Computed values

Formula & System & Theory & Remark & Work function Φ [eV] \\
\hline
GaSbSe3 & 2D sheet, +2% in-plane biaxial strain & DFT (PBE) & - & 4.2 \\
MnCrS2Br2 & 2D sheet, in the unit cell of CoCrS2Br2 & DFT (PBEsol) & - & 5.0 \\
MoReS4 & 2D sheet, +0.5% in-plane uniaxial strain perpendicular to the shortest lattice vector & MS2 & - & 4.6 \\
TaMoSe4 & 2D sheet, +2.4% in-plane biaxial strain & DFT (PBE) & - & 5.6 \\
C & 2D sheet & r2SCAN meta-GGA & doubtful & 4.3 \\
NiPS3 & 2D sheet, +1.5% in-plane biaxial strain & DFT-LDA & doubtful & 5.3 \\
Mo2ReS5Se & 2D sheet, -0.8% in-plane biaxial strain & DFT (PBE) & doubtful & 3.8 \\
VMoO5 & 2D sheet, +2% in-plane uniaxial strain perpendicular to the shortest lattice vector, other dimensions fixed & DFT (PBEsol) & - & 5.4 \\
ReSeTe & sheet & DFT-LDA & doubtful & 4.3 \\
Ga6SSe2Te6 & 2D sheet & r2SCAN meta-GGA & doubtful & 5.2 \\
VOBr & 2D sheet & DFT (PBE) & - & 5.0 \\
ordered MoVSe1.5Te2.5 & 2D sheet & DFT (PBEsol) & doubtful & 4.7 \\
NbS2 & 2D sheet & DFT-LDA & - & 5.5 \\
VSn2PtS8 & 2D sheet, -1.6% in-plane biaxial strain & DFT-LDA & - & 6.0 \\
NbWS4 & sheet & r2SCAN meta-GGA & - & 6.1 \\
ZrSnS2Se2 & 2D sheet & DFT (PBE) & - & 6.0 \\